Calculated properties

- am-SiO2 with a surface OH concentration of 4.1 per nm², surface O atom (bonded to Si, and to W of the adsorbate; 0.5 Å below the adsorbate-free surface's top heavy atom) beside reacted WF6 (split into F5W (on O) and F (on Si)), coverage = 0.69/nm2: r2SCAN ΔSCF on r2SCAN+rVV10 geometries (remark: its lab check passed, but had no case like this; one small patch, and a learned potential made the glass; the surface is metastable, as it has a lower form; other products may be lower) binding energy E_b of the oxygen 1s level with respect to the vacuum level of the surface without adsorbates (calibrated to one measured line) 538.70 eV, O 1s binding energy shift relative to the substrate peak 0.50 eV, initial-state O 1s chemical shift referenced to the substrate signal 1.13 eV, final-state contribution to the O 1s core-level shift relative to the substrate peak -0.63 eV
- hydroxylated monoclinic HfO2(-111), with 2.3 terminal OH and 2.3 bridging OH per nm², surface O atom (bonded to 2 Hf, and to Zn of the adsorbate; 0.7 Å below the adsorbate-free surface's top heavy atom) beside the adsorbed product of the step O-H* + ZnEt2 → O-ZnEt* + C2H6, coverage 0.76 per nm²: PBEsol ΔSCF on r2SCAN+rVV10 geometries (remark: its lab check passed, but had no case like this; the product may have lower forms) binding energy E_b of the oxygen 1s level with respect to the vacuum level of the surface without adsorbates (calibrated to one measured line) 535.29 eV, O 1s binding energy shift relative to the substrate peak -0.06 eV
- hydroxylated α-Al2O3(0001), with 15.3 bridging OH per nm², surface O atom (bonded to 2 H and 2 Al; donating 3 H bonds to O, donating an H bond to S; level with the adsorbate-free surface's top heavy atom) beside reacted MeSO3H (split into CH3O3S (with no bond to the surface) and H (on O)), coverage 0.73 per nm²: PBEsol ΔSCF on r2SCAN+rVV10 geometries (remark: its lab check passed, but had no case like this; other products may be lower) binding energy E_b of the oxygen 1s level with respect to the vacuum level of the surface without adsorbates (calibrated to one measured line) 537.51 eV, O 1s binding energy shift relative to the substrate peak 3.16 eV